| Crystal | Space group | Case | Functional | Remark | Result |
|---|---|---|---|---|---|
| Ge2HfTi | Amm2, orthorhombic | (001)-plane biaxial strain: +3% | PBEsol | doubtful | mean Fermi speed 3.580 10⁵ m/s |
| Y2Ga3Al3N8 | Pm | on the lattice of In2Ga3Al3N8 | PBEsol | - | directional harmonic mean hole mass ⟨1/m_h*⟩⁻¹ 0.743 m₀ |